Computed values

At the r2SCAN+U level, NpPbAg2Cl8 (P-1) shows an E_VBM − E_VBM(opposite spin) of 0.07 eV and an opposite-spin conduction band edge above the CBM of 0.71 eV.
According to r2SCAN+U, VNpKCl6 (P-31c) has an E_VBM − E_VBM(opposite spin) of 2.47 eV and an opposite-spin conduction band edge above the CBM of 0.76 eV.
According to r2SCAN+U, MnPuO6H2 (Cm) has an E_VBM − E_VBM(opposite spin) of 0.34 eV and an opposite-spin conduction band edge above the CBM of 0.76 eV.
According to r2SCAN+U, Ba2CuMnAl2F14 (C2/c) has an E_VBM − E_VBM(opposite spin) of 0.79 eV and an opposite-spin conduction band edge above the CBM of 3.98 eV.
According to r2SCAN+U, Rb2Ni(SO4)2·6H2O Tutton salt has an E_VBM − E_VBM(opposite spin) of 0.24 eV and an opposite-spin conduction band edge above the CBM of 0.56 eV.
At the DFT-r2SCAN level, NaAmNb4O12 (I4/mmm) shows an E_VBM − E_VBM(opposite spin) of 1.11 eV and an opposite-spin conduction band edge above the CBM of 0.37 eV.
According to r2SCAN+U, PaFeF6 (Immm) has an E_VBM − E_VBM(opposite spin) of 1.35 eV and an opposite-spin conduction band edge above the CBM of 0.04 eV.
At the DFT-r2SCAN level, GaEuTeO6 (P312) shows an E_VBM − E_VBM(opposite spin) of 0.33 eV and an opposite-spin conduction band edge above the CBM of 3.25 eV.
At the r2SCAN+U level, Fe2P5O15 (Pc) shows an E_VBM − E_VBM(opposite spin) of 1.71 eV and an opposite-spin conduction band edge above the CBM of 3.15 eV.
At the r2SCAN+U level, PuNaCl4 (P4/mmm) shows an E_VBM − E_VBM(opposite spin) of 0.88 eV and an opposite-spin conduction band edge above the CBM of 1.65 eV.
At the r2SCAN+rVV10 level, Sc2CeTl3S6 (C2/m) shows an E_VBM − E_VBM(opposite spin) of 0.85 eV and an opposite-spin conduction band edge above the CBM of 0.03 eV.
According to r2SCAN+U, K2CeTa5O15 (P4/mbm) has an E_VBM − E_VBM(opposite spin) of 1.85 eV and an opposite-spin conduction band edge above the CBM of 0.01 eV.
According to DFT-r2SCAN, CrTb3Se6 (Pnnm) has an E_VBM − E_VBM(opposite spin) of 0.04 eV and an opposite-spin conduction band edge above the CBM of 0.25 eV.
According to r2SCAN+U, CrRb3F6 (Fm-3m) has an E_VBM − E_VBM(opposite spin) of 2.41 eV and an opposite-spin conduction band edge above the CBM of 0.56 eV.
At the DFT-r2SCAN level, EuKSiS4 (P21) shows an E_VBM − E_VBM(opposite spin) of 0.20 eV and an opposite-spin conduction band edge above the CBM of 3.71 eV.
According to DFT-r2SCAN, GdAu2(SO4)4 (C2/m) has an E_VBM − E_VBM(opposite spin) of 1.51 eV and an opposite-spin conduction band edge above the CBM of 0.01 eV.
At the r2SCAN+rVV10 level, NaCeBr4 (C2/m) shows an E_VBM − E_VBM(opposite spin) of 1.81 eV and an opposite-spin conduction band edge above the CBM of 0.79 eV.
At the DFT-r2SCAN level, Sr4F9 (I4/mmm) shows an E_VBM − E_VBM(opposite spin) of 0.03 eV and an opposite-spin conduction band edge above the CBM of 7.35 eV.
At the r2SCAN+U+rVV10 level, VTl2NaBr6 (R-3) shows an E_VBM − E_VBM(opposite spin) of 0.23 eV and an opposite-spin conduction band edge above the CBM of 1.26 eV.
At the r2SCAN+U level, Gd2PuO6 (Immm) shows an E_VBM − E_VBM(opposite spin) of 0.74 eV and an opposite-spin conduction band edge above the CBM of 1.40 eV.
At the r2SCAN+rVV10 level, NpNaSe2 (R-3m) shows an E_VBM − E_VBM(opposite spin) of 1.85 eV and an opposite-spin conduction band edge above the CBM of 0.58 eV.
According to r2SCAN+rVV10, Y3CeRb4Te8 (R-3m) has an E_VBM − E_VBM(opposite spin) of 0.71 eV and an opposite-spin conduction band edge above the CBM of 0.03 eV.
At the DFT-r2SCAN level, NpNiBaS3 (Cmcm) shows an E_VBM − E_VBM(opposite spin) of 0.23 eV and an opposite-spin conduction band edge above the CBM of 0.73 eV.
At the r2SCAN+rVV10 level, PuCe3K4S8 (R-3m) shows an E_VBM − E_VBM(opposite spin) of 0.05 eV and an opposite-spin conduction band edge above the CBM of 0.57 eV.
At the r2SCAN+U level, WMnO3 (R-3) shows an E_VBM − E_VBM(opposite spin) of 0.97 eV and an opposite-spin conduction band edge above the CBM of 0.92 eV.
At the DFT-r2SCAN level, Sr3La2PuN6 (C2/m) shows an E_VBM − E_VBM(opposite spin) of 0.72 eV and an opposite-spin conduction band edge above the CBM of 0.38 eV.
According to r2SCAN+rVV10, InAg5Cl12 (P-1) has an E_VBM − E_VBM(opposite spin) of 0.04 eV and an opposite-spin conduction band edge above the CBM of 3.11 eV.
At the r2SCAN+U level, Co2Ti3WP6O24 (R3) shows an E_VBM − E_VBM(opposite spin) of 2.47 eV and an opposite-spin conduction band edge above the CBM of 0.09 eV.
According to DFT-r2SCAN, AmFr3Sb2O6 (P-3m1) has an E_VBM − E_VBM(opposite spin) of 1.49 eV and an opposite-spin conduction band edge above the CBM of 1.25 eV.
According to r2SCAN+U, Mo16GdO44 (P1) has an E_VBM − E_VBM(opposite spin) of 0.56 eV and an opposite-spin conduction band edge above the CBM of 0.07 eV.
At the DFT-r2SCAN level, Tl2Cr2TeS6 (C2/m) shows an E_VBM − E_VBM(opposite spin) of 0.70 eV and an opposite-spin conduction band edge above the CBM of 0.23 eV.
At the r2SCAN+rVV10 level, PaCdKCl6 (P-31c) shows an E_VBM − E_VBM(opposite spin) of 3.64 eV and an opposite-spin conduction band edge above the CBM of 0.60 eV.